First-principles data

tetragonal intermetallic Hf2SnBi3 (P-4m2); AM05; average volume per atom: 25 Å3/atom
tetragonal intermetallic Sc3RuPt2 (P4/mmm); GGA-PBEsol; average volume per atom: 17 Å3/atom
rhombohedral AuSbSe2 (R-3m); HSE06 hybrid DFT; average volume per atom: 31 Å3/atom
monoclinic GeSiCSn (Cc), under 5 GPa; r2SCAN meta-GGA; average volume per atom: 17 Å3/atom
Ga3AlSb4 (Amm2), -1.2% uniaxial strain along [001]; SOGGA; average volume per atom: 28 Å3/atom
monoclinic SrGeSb2O8 (C2/m); GGA-PBEsol; average volume per atom: 14 Å3/atom
trigonal ordered CaAuP0.5Sb0.5 (P3m1), under 4 GPa; r2SCAN meta-GGA; average volume per atom: 22 Å3/atom
tetragonal hafnium germanide (Hf2Ge) (I4/mcm); DFT-LDA; average volume per atom: 18 Å3/atom
MgHgSn2P4 (I-4); PBEsol+D3(BJ); average volume per atom: 24 Å3/atom
Sc4GeO8 (C2/m); MACE-MPA-0 (machine-learned potential); average volume per atom: 12 Å3/atom
tetragonal intermetallic Mo2IrRh (P4/mmm), (001) in-plane biaxial strain of +0.8%; optB88-vdW; average volume per atom: 15 Å3/atom
hexagonal niobium aluminum carbide (Nb5AlC2) (P-6m2); PET-OMAD-S (machine-learned potential); average volume per atom: 15 Å3/atom